## C13H9BrF3N (P21/m)
r²SCAN+rVV10 results
mean Bader charge (C): 0.22 e
mean Bader charge (H): 0.05 e
mean Bader charge (N): -1.29 e
mean Bader charge (Br): 0.00 e
mean Bader charge (F): -0.68 e

## NiCr3(OH)6Cl2 (R-3m)
r²SCAN+U results
volume: 11.3 Å³/atom

## AgHg2InS4 (Cm)
GW (G₀W₀@HSE06) results
quasiparticle weight at valence top: 0.75
quasiparticle weight at conduction bottom: 0.79

## GdTb(PO4)2 (I-4m2)
r2SCAN results
distance to the next conduction band of its spin: 0.00 eV
distance to the conduction bottom of the other spin: 1.30 eV
hole mass: 3.3 m_e
hole density of states mass: 4.2 m_e
effective density of valence states at 300 K: 2.2e+20 per cm³
distance to the next valence band of its spin: 0.00 eV

## Mg4RhPt2 (R-3m)
r2SCAN results
resistivity times mean free path along worst axis: 18.1 ×10⁻¹⁶ Ω m²

## La8PTe4S3 (R-3m)
r²SCAN+rVV10 results
reflectance (450 nm): 21 %
reflectance (550 nm): 15 %
reflectance (633 nm): 19 %
reflectance (650 nm): 25 %

## Ba2Zn3 (Immm)
r2SCAN results
resistivity times mean free path along worst axis: 37.3 ×10⁻¹⁶ Ω m²

## Pd2PtAgAu4 (P4/mmm)
r2SCAN results
width of hyperbolic range: 0.00 eV
mean interband ε2 from 800 to 2500 nm: 24